Si at the Σ5 (001) twist grain boundary in fcc Rh, 1.38 solute atoms per nm²
functional: DFT-PBEsol
remark: the same calculation in r2SCAN missed its lab check
strongest-binding-site segregation energy, relative to the most stable site in bulk Rh (negative if bound): -0.57 eV